Calculated properties

[r²SCAN] Ti diffusion along the Σ7(321)[-111] STGB in fcc Al (remark: this method missed its lab check; metastable, as the host can rebuild around the defect): segregation energy from its most stable site in bulk Al (negative if bound) = -0.04 eV